{"compound": "non-crystalline In-Zn oxide of metal composition In:Zn = 1:3", "system": "Zn atom (bonded to 4 O; 2.71 Å from the defect) at an O vacancy (charge +2; the missing O was bonded to 1 In and 3 Zn; nearest metals Zn at 2.3 Å, In at 2.3 Å, Zn at 2.6 Å, Zn at 2.7 Å and Zn at 2.7 Å)", "method": "HSE06 on r2SCAN geometries", "remark": "such values missed their lab check; a learned potential made the glass", "quadrupole coupling C_Q of ⁶⁷Zn [MHz]": 21.1}
{"compound": "ruthenium(0001) carrying a quarter monolayer of oxygen in hcp hollows, (2×2)", "system": "gain peak (mostly the rock of CH3 bonded to N) in the infrared difference spectrum (after less before, reacting groups only, field normal to the surface, 20 cm-1 line width) of the step Hf(NMe2)4 → Hf(NMe2)3* + NMe2*, slab model with a cell area of 1.0 nm²", "method": "r2SCAN+rVV10", "remark": "such values missed their lab check in r2SCAN+rVV10; the product may have lower forms", "harmonic wavenumber [cm-1]": 1261}